First-principles data

With DFT (PBEsol), we obtain for monoclinic Si₈Ge₃C (space group Pm, monoclinic) an avg. NN distance (C) of 1.916 Å and an avg. NN distance (Ge) of 2.135 Å.